DFT results

According to DFT (PBEsol), monoclinic HfZrPd₂Ge₂ (hafnium zirconium palladium germanide) (space group Cm, #8) has a DOS within ~0.4 eV of EF of 0.279 states/eV per atom and an enthalpy of mixing ΔH_mix from the P63mc end members ZrPdGe and HfPdGe of -1.112 meV per atom.
According to DFT (LDA), cubic intermetallic Ti₅Ni₃ (space group Im3̄m, #229) (remark: doubtful: the average over energy may be far from the value at the Fermi level itself, and can even change the other way) has a DOS within ~0.4 eV of EF of 1.413 states/eV per atom.
At the DFT (PBEsol) level, an Al-for-Ga substitution (AlGa) in trigonal intermetallic YCoGa (space group P31m, #157) (1 out of 9) (remark: doubtful: the cells may differ in a second way, such as a distortion that only some of them made, so their differences needn't come from the stated change) shows a DOS within ~0.4 eV of EF of 0.804 states/eV per atom.
According to TM, a neutral native Sn interstitial (Snᵢ) in trigonal intermetallic Au₃Ag₇Sn (space group P3m1, #156) (33-atom simulation cell) has a DOS within ~0.4 eV of EF of 0.295 states/eV per atom.
According to r2SCAN+SOC, the neutral Y vacancy (VY) (next to 3 S and 3 Se) in rhombohedral Y₈CSe₃S₄ (space group R3̄m, #166) (32-atom simulation cell) has a DOS within ~0.4 eV of EF of 0.332 states/eV per atom.
According to r2SCAN+D3(BJ), a neutral Nb-on-Te antisite (NbTe) in tetragonal Nb₃Te₂ (niobium telluride) (space group I4/mmm, #139) (25-atom simulation cell) has a DOS within ~0.4 eV of EF of 0.608 states/eV per atom.
According to HSE12, a neutral Zn-on-Pt antisite (12-fold site) in Pt7ZnSi2 (space group I4/mmm) (30-atom cell) has a DOS within ~0.4 eV of EF of 0.241 states/eV per atom.
At the DFT (r2SCAN) level, the neutral Ni vacancy (VNi) in tetragonal SrNiSi (strontium nickel silicide) (space group P4/nmm, #129) (24-atom simulation cell) shows a DOS within ~0.4 eV of EF of 0.580 states/eV per atom.
According to rev-vdW-DF2, a Nb-for-Ta substitution (NbTa) (next to 3 Ge, 5 Si, 2 Ta and 2 Ti) in monoclinic Ta₂Ti₆Si₅Ge₃ (space group Pm, #6) (1 out of 4) has a DOS within ~0.4 eV of EF of 0.600 states/eV per atom.
At the DFT (PBEsol) level, a neutral Sb-on-As antisite (SbAs) in orthorhombic Sc₄AsSb₃ (space group Cmmm, #65) (32-atom simulation cell) shows a DOS within ~0.4 eV of EF of 0.214 states/eV per atom.
At the HISS level, a neutral Al-on-Ir antisite (AlIr) in monoclinic intermetallic Ir₂Cu₃Al₅ (space group C2/m, #12) (30-atom simulation cell) shows a DOS within ~0.4 eV of EF of 0.209 states/eV per atom.
According to BEEF-vdW, a Ge-for-Al substitution (GeAl) in tetragonal intermetallic CoAl₂ (space group P4/mmm, #123) (1 out of 16) has a DOS within ~0.4 eV of EF of 0.474 states/eV per atom.
According to r2SCAN+D3(BJ)-ATM, a neutral Ta-on-Mo antisite (TaMo) (next to 3 Mo, 2 Ta and 3 W) in monoclinic intermetallic Ta₄W₃Mo₄ (space group C2/m, #12) (44-atom simulation cell) has a DOS within ~0.4 eV of EF of 0.540 states/eV per atom.
At the rev-vdW-DF2 level, triclinic Zr₃SnSe₆Te₂ (space group P1, #1) shows a DOS within ~0.4 eV of EF of 0.302 states/eV per atom and an enthalpy of mixing ΔH_mix from the Cc end members Zr₂Se₃Te and Sn₂Se₃Te of 30.84 meV per atom.
At the DFT (PBEsol) level, the neutral Y vacancy (VY) (site 1 of 2) in monoclinic CaY₂ZrP₄ (calcium yttrium zirconium phosphide) (space group P2/m, #10) (32-atom simulation cell) shows a DOS within ~0.4 eV of EF of 0.354 states/eV per atom.
According to hybrid DFT (HSE06), the neutral Sn vacancy (VSn) in hexagonal intermetallic Ca₃Sn (space group P6₃/m, #176) (24-atom simulation cell) has a DOS within ~0.4 eV of EF of 0.514 states/eV per atom.
At the DFT (PBEsol) level, cubic intermetallic HfRhNi₄ (space group F4̄3m, #216) shows a DOS within ~0.4 eV of EF of 1.411 states/eV per atom.
According to DFT (LDA), monoclinic Sn₃Ge₄Si₅ (space group Pm, #6) has a DOS within ~0.4 eV of EF of 0.060 states/eV per atom.
According to hybrid DFT (HSE06), a neutral Ni vacancy in IrRhNiAl3 (space group P3m1) (36-atom cell) has a DOS within ~0.4 eV of EF of 0.318 states/eV per atom.
According to vdW-DF-cx, a neutral vanadium-on-Ti antisite (site 2 of 4) in triclinic ZrTi₄VN₆ (zirconium titanium vanadium nitride) (space group P1, #1) (36-atom simulation cell) has a DOS within ~0.4 eV of EF of 0.429 states/eV per atom.
At the SOGGA level, a Zn-for-In substitution (ZnIn) (site 2 of 2) in orthorhombic InGaSb₂ (indium gallium antimonide) (space group C222, #21) (1 out of 9) (remark: doubtful: the cells may differ in a second way, such as a distortion that only some of them made, so their differences needn't come from the stated change) shows a DOS within ~0.4 eV of EF of 0.438 states/eV per atom.
According to WC, a Ta-for-Mo substitution (TaMo) (site 2 of 2) in triclinic NaMoO₂ (sodium molybdenum oxide) (space group P1̄, #2) (1 out of 8) has a DOS within ~0.4 eV of EF of 0.158 states/eV per atom.
According to hybrid DFT (HSE06), an Ag-for-Zn substitution (AgZn) in hexagonal intermetallic LaPt₂Zn₃ (space group P6/mmm, #191) (1 out of 18) has a DOS within ~0.4 eV of EF of 0.354 states/eV per atom.
According to r2SCAN+D3(BJ)-ATM, rhombohedral Y₈Si₃Te₃Se (space group R3̄m, #166) has a DOS within ~0.4 eV of EF of 0.355 states/eV per atom.